At the rVV10 level, a sheet of ZrSe2 (R-3m) (1 layer) shows a conduction-band effective mass of 0.38 m0.